{"compound": "CrB-type calcium monosilicide (001)", "system": "film 7.8 angstroms in thickness", "method": "MACE-MPA-0 (machine-learned potential)", "surface energy per unit area [J/m2]": 0.8}
{"compound": "Li₃NaF₄", "space_group": "Pm-3m", "method": "r2SCAN+D4", "total (electronic + ionic) dielectric constant": 20}
{"compound": "WTaTiN₃", "space_group": "P3m1", "system": "point defect Oᵢ[0], pure-element reservoirs, 24-atom supercell", "method": "GGA-PBEsol", "ΔE_f [eV]": 3.4}
{"compound": "ZnCdSe₂ (11-20)", "space_group": "R3m", "system": "film 10.3 angstroms in thickness", "method": "AM05", "valence band maximum below the vacuum level [eV]": 5.7}
{"compound": "WRuO₅", "space_group": "Amm2", "system": "point defect N_O (next to 2 W), 5% N-doped", "method": "GGA-PBEsol", "unit cell dimension a [Å]": 3.742, "b-axis length [Å]": 3.893, "unit-cell edge length c [Å]": 12.34, "mean distance between the dopant and its 2 nearest neighbours [Å]": 1.829, "volume change per atom [%]": 0.184}
{"compound": "AlPd₄RuI₂", "space_group": "I4/mmm", "system": "2D slab, 2-layer", "method": "rev-vdW-DF2", "work function [eV]": 4.7}
{"compound": "Sb₂Se₂Te", "system": "2D slab, in-plane strain ε_xx = ε_yy = -1.6%", "method": "DFT-LDA", "unit cell dimension a [Å]": 3.987, "thickness between the outermost atoms [Å]": 7.020}
{"compound": "NiPdCo (11-20)", "space_group": "P3m1", "system": "film 6.5 angstroms in thickness", "method": "r²SCAN", "mean density of states in a window of roughly ±0.2 eV centred on E_F [states/eV per atom]": 0.737, "spin polarization P close to the Fermi level [%]": -63.60, "largest local spin magnetic moment μ_spin [μ_B]": 2.171}
{"compound": "nickel (Ni)", "system": "(001) surface plane, film 15.6 angstroms in thickness", "method": "GGA-PBEsol", "mean density of states in a window of roughly ±0.2 eV centred on E_F [states/eV per atom]": 1.639, "spin polarization P close to the Fermi level [%]": -80.19, "largest local spin magnetic moment μ_spin [μ_B]": 0.777}
{"compound": "Ga₂TlNaTe₄", "space_group": "I422", "method": "PET-MAD-S 1.6 (machine-learned potential)", "transverse elastic wave velocity in the polycrystal [km s⁻¹]": 1.474, "Debye temperature from elastic wave velocities [K]": 156.5}
{"compound": "Cd₃MgS₄", "space_group": "P-43m", "method": "HSE06@PBE", "calculated widest gap in the density of states around E_F [eV]": 2.457, "calculated energy separation between the highest filled and lowest empty states [eV]": 2.457}
{"compound": "zincblende aluminium phosphide (110)", "space_group": "F-43m", "system": "film 9.7 angstroms in thickness", "method": "MS2", "valence band maximum below the vacuum level [eV]": 6.0}
{"compound": "Si2GeO6", "space_group": "C2", "system": "Ag substituting for Ge, 1 in 4", "method": "HSE06@PBE", "calculated widest gap in the density of states around E_F [eV]": 3.612, "calculated energy separation between the highest filled and lowest empty states [eV]": 0.811, "total spin moment per cell [μ_B]": 1, "largest local spin magnetic moment μ_spin [μ_B]": 0.186}
{"compound": "MoW (100)", "space_group": "Cmmm", "system": "film 7.9 angstroms in thickness", "method": "GGA-PBEsol", "average nearest-neighbor distance ⟨d_NN⟩ [Å]": 2.640, "separation of the film's two opposite outermost atomic planes [Å]": 6.011, "closest atom–atom distance [Å]": 2.614}
{"compound": "ditantalum silicide (Ta₂Si)", "space_group": "Fm-3m", "system": "point defect B_Si, on 1 of 8 sublattice sites", "method": "GGA-PBE", "mean density of states in a window of roughly ±0.4 eV centred on E_F [states/eV per atom]": 0.620}
{"compound": "Ti₂ZrHfS₈", "space_group": "P1", "method": "GGA-PBEsol", "remark": "doubtful: it includes the strain energy of another functional's geometry", "ΔE_mix vs. Pc HfTiS₄ and Pc ZrTiS₄ [meV atom⁻¹]": 0.216}